a free-standing (111) film of 5 cation layers cut from polar orthorhombic (Pca21) Hf0.5Zr0.5O2, polar axis c, Hf and Zr in alternate planes, at -3% biaxial strain, with 1 × (OH⁻ added on the positive face and H⁺ added on the negative face) per 43 Å² cell / one-shot HSE06 on r²SCAN+rVV10 orbitals and geometries (remark: this method missed its lab check; sensitive to the arrangement of H; the k-mesh can miss a band edge) / bulk-referenced IP on the positive side of the polarization 7.51 eV / bulk-referenced ionization potential of the negatively polarized surface 7.44 eV
vacuum-separated HfO<sub>2</sub> (001) slab containing 6 cation planes and constructed from the non-centrosymmetric orthorhombic structure (space group Pca2_1), polar axis c, with 1 H2O taken up on each face and 1 × (H⁺ taken off on the positive face and H⁺ added on the negative face) per 26 Å² cell / one-shot HSE06 on r²SCAN+rVV10 orbitals and geometries (remark: not checked against measurements; sensitive to the arrangement of H; the k-mesh can miss a band edge) / IE (positive polar face) 7.77 eV / ionization potential (IP) of the negative polar face 6.53 eV / P+ surface electron affinity 2.08 eV / electron affinity (EA) on the face with negative polarisation charge 0.84 eV / calculated band gap (counting any surface states) 5.69 eV
m-ZrO<sub>2</sub> (100) slab in vacuum (P21/c, 6 cation layers), bare / one-shot HSE06 on r²SCAN+rVV10 orbitals and geometries (remark: this method missed its lab check; the k-mesh can miss a band edge) / IE from the bulk valence band edge (two-face mean) 8.51 eV
free-standing wurtzite (P6_3mc) AlN(0001) slab with 6 cation layers, 2×2 cell, with 3 × (F⁻ added on the positive face and H⁺ added on the negative face) per 33 Å² cell / HSE06 on r²SCAN+rVV10 geometries (remark: not checked against measurements; sensitive to the arrangement of H; the k-mesh can miss a band edge) / IE (positive polar face) 9.98 eV / ionization potential (IP) of the negative polar face 4.45 eV / P+ surface electron affinity 6.32 eV / electron affinity (EA) on the face with negative polarisation charge 0.80 eV / calculated band gap (counting any surface states) 3.65 eV